Calculated properties

* Cs$_2$LiYF$_6$ (space group Fm-3m, cubic): r2SCAN volume 17.0 Å³/atom
* Cs3K2ThP3 (space group P-1): r2SCAN+rVV10 formation energy -0.71 eV/atom
* rutile-type zirconium dioxide (space group P4$_2$/mnm, tetragonal), temperature: 600: r2SCAN lattice thermal conductivity in its best direction at 600 K by the Boltzmann equation in r2SCAN 10.87 W/(m K), lattice thermal conductivity in its worst direction at 600 K by the Boltzmann equation in r2SCAN 7.41 W/(m K), ratio of the best direction's lattice thermal conductivity to the worst's at 600 K by the Boltzmann equation in r2SCAN 1.47, mean lattice thermal conductivity with one isotope of each element at 600 K by the Boltzmann equation in r2SCAN 8.62 W/(m K), mean width of the phonons, as a share of their frequency, at 600 K by the Boltzmann equation in r2SCAN 4.8 %, free path beyond which half of the heat is carried at 600 K by the Boltzmann equation in r2SCAN 12.7 nm
* RuSeS (space group P2$_1$3, cubic): r2SCAN formation energy -0.59 eV/atom
* Re$_2$Co (space group P6$_3$/mmc, hexagonal): PBE formation energy 0.09 eV/atom
* CaCu$_2$Ge$_2$ (space group I4/mmm, tetragonal): r2SCAN, for the best-conducting or the mean polarisation (remark: above a zero of ε1 at 1.95 eV that is too damped to count) energy of the lowest plasmon for the best-conducting or the mean polarisation 15.23 eV
* platinum dibismuthide (space group Fm-3m, cubic): r2SCAN+rVV10 density 13.07 g/cm³, energy above competing phases 70 meV/atom, cohesive energy 3.94 eV/atom, states at Fermi level 0.36 per eV per atom [experiment: PtBi2 (pyrite, Pa-3): density = 13.526 g/cm³ (298 K)]
* BaZnAsF (space group P4/nmm, tetragonal): r2SCAN share of the lattice thermal conductivity that is tunnelling between modes at 300 K by the Boltzmann equation in r2SCAN 3 %, ratio of the lattice thermal conductivity in r2SCAN at 300 K in the best direction to that in the worst 1.4, lattice thermal conductivity in r2SCAN at 300 K in the worst direction 3.18 W/(m K), mean width of the phonons, as a share of their frequency, in r2SCAN at 300 K 2.3 %, lattice thermal conductivity in its best direction at 300 K by the Boltzmann equation in r2SCAN 4.60 W/(m K), free path beyond which half of the heat is carried at 300 K by the Boltzmann equation in r2SCAN 23.6 nm
* Li$_2$CdSiO$_4$ (space group Pmn2$_1$, orthorhombic): r2SCAN electronic permittivity by r2SCAN 3.05
* BaPd$_2$P$_2$ (space group P4/mmm, tetragonal): PBEsol resistivity at 300 K of a square wire 8 nm wide 31.2 μΩ cm
* iodine heptafluoride (space group Pmn2$_1$, orthorhombic): a learned potential, harmonic, on a structure that the potential relaxed and DFT didn't lowest optical phonon at Γ (negative if imaginary) by a learned potential 23 cm⁻¹, highest phonon at Γ without the LO shift by a learned potential 760 cm⁻¹, lowest phonon among the waves that double the cell (negative if imaginary) by a learned potential 15 cm⁻¹, most imaginary phonon (negative, or 0 if there is none) by a learned potential 0 cm⁻¹, top of the phonon spectrum by a learned potential 785 cm⁻¹, mean phonon frequency by a learned potential 355 cm⁻¹
* HfGa$_2$ (space group Imma, orthorhombic): r2SCAN calculated band gap 0.00 eV
* SnCl3 (space group R-3): HSE06 calculated least direct gap 2.97 eV
* Zr$_2$Ir (space group I4/mcm, tetragonal): LDA density 10.80 g/cm³, states at Fermi level 1.27 per eV per atom
* LiPtH (space group P-6m2, hexagonal): r2SCAN density 11.09 g/cm³, energy above competing phases 54 meV/atom, cohesive energy 3.67 eV/atom, states at Fermi level 0.18 per eV per atom
* Cd$_2$GeSe$_4$ (space group I-4, tetragonal): r2SCAN, of the electrons alone, at long wavelengths birefringence 0.027, refractive index 2.663
* Sr2BiNbO6 (space group P1): r2SCAN density 6.09 g/cm³, cohesive energy 5.60 eV/atom
* Li2HgO2 (space group I4/mmm): r2SCAN+rVV10 calculated Kane energy of the transition across the least direct gap 0.00 eV
* W$_2$Sb$_3$O$_9$(BO$_3$) (space group P1, triclinic): r2SCAN volume 15.3 Å³/atom
* TlAgTe (space group P2$_1$3, cubic): r2SCAN density 7.78 g/cm³, cohesive energy 2.62 eV/atom
* LaCoSn$_2$ (space group Cmcm, orthorhombic), element: Co: r2SCAN mean screening shift of Co 2p3/2 -0.19 eV
* Li2AlCl5 (space group P21): r2SCAN+rVV10 static dielectric constant 5.5
* indium telluride chloride (space group P2$_1$/m, monoclinic): r2SCAN+rVV10 density 4.79 g/cm³, cohesive energy 3.00 eV/atom
* K$_2$CuP (space group Cmcm, orthorhombic): r2SCAN formation energy -0.44 eV/atom
* MgZnAs$_4$ (space group F222, orthorhombic): r2SCAN formation energy -0.29 eV/atom
* lithium carbodiimide (space group R-3m, rhombohedral): TASK calculated excess of the least direct gap over the band gap in TASK 0.92 eV
* galena (lead(II) sulfide) (space group Fm-3m, cubic): r2SCAN+rVV10, averaged at 300 K mean hole mass 0.16 mₑ [experiment: hole mass = 0.1 m_e (approximate)]
* Li$_2$SiN$_2$ (space group Ibam, orthorhombic): r2SCAN formation energy -1.05 eV/atom
* Ti2NbB2 (space group P4/mbm): r2SCAN density 5.80 g/cm³, energy above competing phases 118 meV/atom, cohesive energy 6.24 eV/atom, states at Fermi level 0.73 per eV per atom
* Mg2SbI (space group R-3m): r2SCAN+rVV10 density-of-states mass of the electrons 0.51 mₑ, electron mass in the lightest direction 0.23 mₑ, electron mass in the heaviest direction 0.26 mₑ, electrons' distance to the next band at their edge 2.14 eV, density-of-states mass of the holes 1.66 mₑ, hole mass in the lightest direction 0.35 mₑ
* Rh$_3$InSnTe$_2$ (space group R-3m, rhombohedral): r2SCAN volume 20.6 Å³/atom
* potassium amide (space group P2$_1$/m, monoclinic): HSE06 calculated band gap 3.58 eV